Computed values

Crystal	Case	Functional	Ionization energy [eV]
K2NiF4-type Ba2SnO4(0 0 1) slab	19.9 Å thick	HSE06@PBE	5.02